Simulation summary

## tetragonal La₂MgAl₇ (space group P4̄m2)
DFT-r2SCAN results
worst-axis ρ0λ: 18.5 ×10⁻¹⁶ Ω m²

## orthorhombic Ag₂SnBi (space group Pbcm)
r2SCAN+rVV10 results
worst-axis ρ0λ: 16.1 ×10⁻¹⁶ Ω m²

## orthorhombic La₂Ni₅Ga₄ (space group Fmmm)
DFT-r2SCAN results
worst-axis ρ0λ: 21.0 ×10⁻¹⁶ Ω m²
current spin polarisation P: 8 %

## orthorhombic Ba₃Ta₂S₇ (space group Cmmm)
r2SCAN+rVV10 results
worst-axis ρ0λ: 94.9 ×10⁻¹⁶ Ω m²

## orthorhombic YTe₂ (space group Immm)
r2SCAN+rVV10 results
worst-axis ρ0λ: 256 ×10⁻¹⁶ Ω m²

## V2Ni (space group Fmmm)
DFT-r2SCAN results
worst-axis ρ0λ: 10.1 ×10⁻¹⁶ Ω m²

## trigonal NaYCu₂P₂ (space group P3̄m1)
DFT-r2SCAN results
worst-axis ρ0λ: 97.4 ×10⁻¹⁶ Ω m²

## orthorhombic BaEuGa₄O₈ (space group Imm2)
DFT-r2SCAN results
worst-axis ρ0λ: 182 ×10⁻¹⁶ Ω m²
current spin polarisation P: -34 %

## monoclinic Hf₂ZrNi₄As₄ (space group Pm)
DFT-r2SCAN results
worst-axis ρ0λ: 164 ×10⁻¹⁶ Ω m²

## orthorhombic SrAgAl₂ (space group Cmcm)
DFT-r2SCAN results
worst-axis ρ0λ: 21.2 ×10⁻¹⁶ Ω m²

## Sc4AuCBi (space group Cmcm)
DFT-r2SCAN results
worst-axis ρ0λ: 45.4 ×10⁻¹⁶ Ω m²

## Zr3RhAu2Zn3 (space group P-62m)
DFT-r2SCAN results
worst-axis ρ0λ: 40.9 ×10⁻¹⁶ Ω m²

## rhombohedral ordered ScHf₀.₅Zr₀.₅ (space group R3m)
DFT-r2SCAN results
worst-axis ρ0λ: 68.2 ×10⁻¹⁶ Ω m²

## trigonal Fr₃NaCd₂F₉ (space group P3̄m1)
DFT-r2SCAN results
worst-axis ρ0λ: 336 ×10⁻¹⁶ Ω m²
current spin polarisation P: -100 %

## tetragonal Sr₂Ni₄BiSb₃ (space group P4̄m2)
DFT-r2SCAN results
worst-axis ρ0λ: 41.8 ×10⁻¹⁶ Ω m²

## orthorhombic Y₇GeS₅ (space group Cmcm)
DFT-r2SCAN results
worst-axis ρ0λ: 39.5 ×10⁻¹⁶ Ω m²